{"compound": "Ti2ZnN MAX phase", "method": "r2SCAN meta-GGA", "formation energy [eV/atom]": -1.14}